Calculated properties

We ran r²SCAN on crystalline W3Ru on an amorphous ZrO2 substrate, with 2 O/nm² at the interface (remark: a learned potential made the glass; this method failed its lab check) and found that its effective work function is 4.211 eV.

We ran r²SCAN on crystalline Ni on an amorphous ZrO2 substrate, with 4.5 O/nm² at the interface (remark: a learned potential made the glass; this method failed its lab check) and found that its effective work function is 5.207 eV.

We ran r²SCAN on IrW on an amorphous ZrO2 substrate (remark: a learned potential made the glass; this method failed a lab check: effective work function on HfO₂) and found that its effective work function is 4.335 eV.

We ran r²SCAN on crystalline HfNbC2 on an amorphous ZrO2 substrate, with 7 O/nm² at the interface (remark: a learned potential made the glass; this method failed its lab check) and found that its effective work function is 3.599 eV.

When largely disordered Be3Nb on an amorphous ZrO2 substrate is calculated with r²SCAN (remark: a learned potential made the glass; this method failed its lab check), the effective work function is 3.708 eV.

We ran r²SCAN on crystalline ReTi on an amorphous ZrO2 substrate (remark: a learned potential made the glass; this method failed its lab check) and found that its effective work function is 3.899 eV.

When crystalline Nb3ZrC4 on amorphous ZrO2 with 2 O/nm² between them is calculated with r²SCAN (remark: a learned potential made the glass; this method failed its lab check), the effective work function is 3.645 eV.

When largely disordered PbTi on an amorphous Al2O3 substrate is calculated with r²SCAN (remark: a learned potential made the glass; this method failed its lab check), the effective work function is 3.766 eV.

We ran r²SCAN on largely disordered Cd3Pd on an amorphous HfO2 substrate, with 2 O/nm² at the interface (remark: a learned potential made the glass; this method failed its lab check) and found that its effective work function is 4.666 eV.

We ran r²SCAN on crystalline Ta on an amorphous Al2O3 substrate, with 4.5 O/nm² at the interface (remark: a learned potential made the glass; this method failed its lab check) and found that its effective work function is 3.962 eV.

We ran r²SCAN on Cd3Zr on amorphous SiO2 (remark: a learned potential made the glass) and found that its effective work function is 3.614 eV, its work function of the metal surface exposed by separating the interface is 3.760 eV and its unrelaxed work of separation is 0.283 J/m2.

We ran r²SCAN on CoNi on an amorphous HfSiO4 substrate (remark: a learned potential made the glass; this method failed a lab check: effective work function on HfO₂) and found that its effective work function is 4.495 eV.

When crystalline CuIr on an amorphous HfO2 substrate is calculated with r²SCAN (remark: a learned potential made the glass; this method failed its lab check), the effective work function is 4.919 eV.

When crystalline Zr3HfN4 on an amorphous HfO2 substrate, with 2 O/nm² at the interface is calculated with r²SCAN (remark: a learned potential made the glass; this method failed its lab check), the effective work function is 3.894 eV.

We ran r²SCAN on crystalline HfTiN2 on an amorphous Al2O3 substrate (remark: a learned potential made the glass; this method failed its lab check) and found that its effective work function is 3.265 eV.

When Mo3Ba on an amorphous ZrO2 substrate is calculated with r²SCAN (remark: a learned potential made the glass; this method failed a lab check: effective work function on HfO₂), the effective work function is 3.611 eV.

We ran r²SCAN on Fe3Ni on an amorphous HfO2 substrate (remark: a learned potential made the glass; this method failed a lab check: effective work function on HfO₂) and found that its effective work function is 4.177 eV.

When AgCo on an amorphous Al2O3 substrate is calculated with r²SCAN (remark: a learned potential made the glass; this method failed a lab check: effective work function on HfO₂), the effective work function is 4.083 eV.

We ran r²SCAN on CrSi3 on an amorphous Al2O3 substrate (remark: a learned potential made the glass; this method failed a lab check: effective work function on HfO₂) and found that its effective work function is 4.227 eV.

When crystalline W3YN4 on an amorphous HfO2 substrate, with 7 O/nm² at the interface is calculated with r²SCAN (remark: a learned potential made the glass; this method failed its lab check), the effective work function is 4.717 eV.

When crystalline ZrAlN2 on amorphous HfO2 with 7 O/nm² between them is calculated with r²SCAN (remark: a learned potential made the glass; this method failed its lab check), the effective work function is 5.585 eV.

We ran r²SCAN on crystalline PtTa on an amorphous Al2O3 substrate, with 2 O/nm² at the interface (remark: a learned potential made the glass; this method failed its lab check) and found that its effective work function is 4.447 eV.

We ran r²SCAN on Tl3Ni on amorphous SiO2 (remark: a learned potential made the glass) and found that its effective work function is 3.691 eV, its work function of the metal surface exposed by separating the interface is 3.569 eV and its unrelaxed work of separation is 0.088 J/m2.

We ran r²SCAN on Nb3Cu on an amorphous ZrO2 substrate (remark: a learned potential made the glass; this method failed a lab check: effective work function on HfO₂) and found that its effective work function is 3.945 eV.